Computed values

Ge–H bond cleavage in GeF<sub>3</sub>-H by F⁻ in aqueous solution, 3 further explicit waters, etchant at 1 mol/L, associative path by ωB97M-V/C-PCM//B3LYP-D4 (remark: this method missed its lab check; ωB97M-V's barriers for Ge and SiGe are far above those from measured etch rates) => log10 of the Eyring rate per bond in s⁻¹ (25 °C, 1 mol/L of etchant) -4.5
the aqueous oxidation of the Si-Si bond of SiH2(SiH3)-SiH3 (a cluster model of silicon) by HO2⁻, 1 further explicit water, etchant at 1 mol/L, multistep oxidation by LC-ωPBE-D3(BJ)/SMD//B3LYP-D4 (remark: this method missed its lab check; the change with temperature is unreliable; with so few waters the barrier may be far off) => log10 of the Eyring rate per bond in s⁻¹ (80 °C, 1 mol/L of etchant) 2.7
HCl-mediated Al–O bond scission in the Al<sub>2</sub>O<sub>3</sub> model cluster Al(OH)F(H<sub>2</sub>O)-OAl(OH)<sub>2</sub>(H<sub>2</sub>O) in water, 3 further explicit waters, etchant at 1 mol/L, its parts already together, a path on which the metal first binds the new group by LC-ωPBE-D3(BJ)/SMD//B3LYP-D4 (remark: this method missed its lab check; the change with temperature is unreliable; the metal has fewer neighbors than in many solids, so may react far more easily than its film; the metal may hold too few waters; ωB97M-V's barriers on metals are below measured ones; forms with a further bridge, which can be much lower, were left out) => log10 of the Eyring rate per bond in s⁻¹ (80 °C, 1 mol/L of preassociated etchant) 3.7
aqueous-phase scission of the tin–oxygen bond in Sn(OH)<sub>3</sub>-OSn(OH)<sub>3</sub> (a molecular model for SnO<sub>2</sub>) by the HF<sub>2</sub>⁻ ion, no further explicit waters, etchant at 1 mol/L, a path on which the metal first binds the new group by ωB97M-V/C-PCM//B3LYP-D4 (remark: this method missed its lab check; the change with temperature is unreliable; the metal has fewer neighbors than in many solids, so may react far more easily than its film; the metal may hold too few waters; with so few waters the barrier may be far off; ωB97M-V's barriers on metals are below measured ones; forms with a further bridge, which can be much lower, were left out) => log10 of the Eyring rate per bond in s⁻¹ (80 °C, 1 mol/L of etchant) 5.4
aqueous H<sub>2</sub>O<sub>2</sub>–F⁻ oxidation of the Si–Si bond of SiF<sub>3</sub>–SiH<sub>3</sub> as a molecular model of silicon, 3 further explicit waters, etchant at 1 mol/L, its parts already together, multistep oxidation by DLPNO-CCSD(T)/CBS//B3LYP-D4 plus ωB97M-V/SMD solvation (remark: this method missed its lab check; the change with temperature is unreliable) => log10 of the Eyring rate per bond in s⁻¹ (80 °C, 1 mol/L of preassociated etchant) 2.4
the aqueous cleavage of the Ge-Ge bond of Ge(GeH3)3-GeH3 (a cluster model of germanium) by F⁻ with NH4⁺, 3 further explicit waters, etchant at 1 mol/L, its parts already together, direct path with no adduct by ωB97M-V/C-PCM//B3LYP-D4 (remark: this method missed its lab check; the change with temperature is unreliable; ωB97M-V's barriers for Ge and SiGe are far above those from measured etch rates) => log10 of the Eyring rate per bond in s⁻¹ (80 °C, 1 mol/L of preassociated etchant) -14.5
H<sub>3</sub>PO<sub>4</sub>-mediated Al–O bond scission in the Al<sub>2</sub>O<sub>3</sub> model cluster AlF<sub>2</sub>(H<sub>2</sub>O)-OAl(OH)<sub>2</sub>(H<sub>2</sub>O) in water, 3 further explicit waters, etchant at 1 mol/L, a path on which the metal first binds the new group by PBE0-D3(BJ)/SMD//B3LYP-D4 (remark: this method missed its lab check; the change with temperature is unreliable; the metal has fewer neighbors than in many solids, so may react far more easily than its film; the metal may hold too few waters; ωB97M-V's barriers on metals are below measured ones; forms with a further bridge, which can be much lower, were left out) => log10 of the Eyring rate per bond in s⁻¹ (80 °C, 1 mol/L of etchant) 7.4, log10 of the Eyring rate per bond in s⁻¹ (160 °C, 1 mol/L of etchant) 8.4
reaction Ge(GeH<sub>3</sub>)<sub>2</sub>F-GeH<sub>3</sub> + OH⁻ (Ge-Ge cleavage, aqueous, Ge cluster model), 3 further explicit waters, etchant at 1 mol/L, associative path by PBE0-D3(BJ)/SMD//B3LYP-D4 (remark: this method missed its lab check; the change with temperature is unreliable; ωB97M-V's barriers for Ge and SiGe are far above those from measured etch rates) => log10 of the Eyring rate per bond in s⁻¹ (80 °C, 1 mol/L of etchant) -0.9